compound & space group & system & theory & calculated band gap [eV] \\
\hline
Mo3Co4Sn2 & #164 & under +3.38% shear between [1-100] and [0001] & hybrid DFT (HSE06) & 0.00 \\
Hf3V2C4N & #160 & - & PBEsol+DMFT & 0.00 \\